Calculated properties

3C-carborundum [F-43m, cubic], interstitial chromium atom (Cr(i))
functional: DD-RSH-CAM
remark: a lower state may be missing; a further charge may be stable; this method missed its lab check
lowest stable charge state q: 0.00 e